First-principles data

C10H6Br2 [Pnma]
functional: r²SCAN+rVV10 shifted to the HSE06 gap
index of refraction along a at a wavelength of 589 nm: 1.84
index of refraction for b-polarized light (589 nm): 2.33
refractive index along the c axis at 589 nm: 2.60

CrTlS$_2$ [R3m]
functional: r²SCAN shifted to the HSE06 gap
n$_{⊥c}$ (λ = 589 nm): 3.70
refractive index along the c axis at 589 nm: 4.24

AgNaP$_2$O$_6$ [C2/c]
functional: r²SCAN shifted to the HSE06 gap
principal index of refraction at λ = 589 nm with vibration direction 12° from c: 1.65
index of refraction for b-polarized light (589 nm): 1.67
n (λ = 589 nm, E at 18° to a): 1.68

Ag$_2$Cs$_3$I$_2$Br$_3$ [I4/mmm]
functional: r²SCAN shifted to the HSE06 gap with spin–orbit coupling
n$_{⊥c}$ (λ = 589 nm): 1.90
refractive index along the c axis at 589 nm: 1.83